When 4H-SiC(000-1) with each top C singly capped by H, 9.2 H per nm² of which are replaced by Cl (0.98 nm² surface cell) is calculated with r²SCAN+rVV10 (remark: a rebuilt layer, which a real surface needn't reach; on the hexagonally stacked one of this polytype's two terraces), the back-bond scission count per cell is 27. We ran LAK on r²SCAN geometries on an O atom (bonded to 2 In and 2 Zn at 1.98 to 2.15 Å) in amorphous In-Zn-O with In:Zn = 1:2 (pristine, quenched model 6) (remark: such values missed their lab check; a learned potential made the glass; the sign means little, as η is near 1) and found that its NQCC C_Q for ¹⁷O is 1.75 MHz.